4H-carborundum, Mn_{Si} defect, 4H polytype, charge +1, spin 1, on the hexagonal site of Si, about C3v symmetry, nucleus: C with 4 Si at 1.88 to 1.89 Å, 4.74 Å from the atom with the most spin, mean of 6 alike by PBEsol on HSE06 geometries (remark: may be spin-contaminated) => isotropic HFCC for ¹³C 0.47 MHz, b(¹³C) (where A∥ = a + 2b) -0.16 MHz, Voronoi spin population of the atom -0.006 electrons